Simulation summary

Within RPBE on rescaled rev-vdW-DF2 geometries, subsurface F interstitial in Mo(111) (1.9 fluorine atoms per nm², in the most stable of the sites lying 2.15 to 4.3 Å under the surface) (remark: the same calculation in rev-vdW-DF2 missed its lab check on pure metals) is found to have a F absorption energy relative to gas-phase HF − ½ H₂ (negative = exothermic) of 4.25 eV and an energy relative to the F adatom of 5.52 eV.